DFT results

- Y3CrSe6 (Pnnm): r2SCAN shifted to the HSE06 gap computed optical absorption onset relative to E_g 0.56 eV, absorption threshold for vertical transitions at α = 10 μm⁻¹ 2.19 eV, absorption coefficient at 589 nm from direct transitions 8.7 per μm, photovoltaic efficiency limit of a 0.5 μm film from direct optical transitions 17.4 %
- monoclinic Sr2CaSbO6 (C2/m, No. 12): r²SCAN fractional change in magnetic moment per fractional change in volume 0.19, bulk modulus B 110 GPa